Q: What does GGA-PBEsol give for ThTe₂ [P-62m, No. 189]?
A: The ρ is 8.98 g/cm³, the formation energy with respect to competing phases is 14 meV atom⁻¹ and the Fermi-level density of states is 0.13 per eV per atom.

Q: What does r2SCAN+rVV10 give for GeAs₂Se₅ [P1, No. 1]?
A: The ρ is 4.86 g/cm³, the formation energy with respect to competing phases is 39 meV atom⁻¹ and the atomization energy per atom is 3.12 eV/atom.

Q: What does r2SCAN+rVV10 give for HgSc₂SiO₆ [P-1, No. 2]?
A: The ρ is 5.76 g/cm³ and the atomization energy per atom is 6.08 eV/atom.

Q: What does r²SCAN give for W₄Si₃ [I-43d, No. 220]?
A: The ρ is 13.00 g/cm³, the atomization energy per atom is 6.49 eV/atom and the Fermi-level density of states is 0.295 per eV per atom.

Task: estimate the r²SCAN result for Be₃P₂ [I4₁/acd, No. 142].
Answer: ρ 2.24 g/cm³ and atomization energy per atom 3.97 eV/atom
As measured, it has a density of 2.23 g/cm³ (tetragonal).

Task: estimate the r²SCAN result for Co₄Ni₄Pd [I4/mmm, No. 139].
Answer: ρ 9.52 g/cm³, formation energy with respect to competing phases 61 meV atom⁻¹, atomization energy per atom 4.59 eV/atom and Fermi-level density of states 1.07 per eV per atom

Task: estimate the r²SCAN result for ZrMo₂O₆ [Pnnm, No. 58].
Answer: ρ 6.15 g/cm³, formation energy with respect to competing phases 98 meV atom⁻¹ and atomization energy per atom 6.33 eV/atom

Q: What does r²SCAN give for TaC [P6₃/mmc, No. 194] (spin-unpolarized)?
A: The ρ is 14.20 g/cm³, the atomization energy per atom is 8.42 eV/atom and the Fermi-level density of states is 0.285 per eV per atom.
In the lab, TaC (NaCl type, Fm-3m) shows a cohesive energy of 8.49 eV per atom. In the lab, TaC (fcc, Fm-3m) shows a density of 14.5 g/cm³.

Q: What does r2SCAN+rVV10 give for K₂TiO₂Te [Cmcm, No. 63]?
A: The ρ is 3.36 g/cm³, the formation energy with respect to competing phases is 87 meV atom⁻¹ and the atomization energy per atom is 4.71 eV/atom.

Q: What does r2SCAN+rVV10 give for YRu3P4 [P-1] (no spin)?
A: The ρ is 6.99 g/cm³, the atomization energy per atom is 5.71 eV/atom and the Fermi-level density of states is 0.246 per eV per atom.

Q: What does r²SCAN give for TaZn [Imma, No. 74]?
A: The ρ is 13.17 g/cm³, the formation energy with respect to competing phases is 19 meV atom⁻¹, the atomization energy per atom is 4.84 eV/atom and the Fermi-level density of states is 0.40 per eV per atom.

Task: estimate the r²SCAN result for ferroelectric orthorhombic HfO₂.
Answer: ρ 10.47 g/cm³, formation energy with respect to competing phases 20 meV atom⁻¹ and atomization energy per atom 7.80 eV/atom
In the lab, HfO2 (monoclinic, P21/c) shows a cohesive energy of 7.6959 eV per atom (0 K). In the lab, HfO2 (phase not stated) shows a density of 10.108 g/cm³ (X-ray diffraction).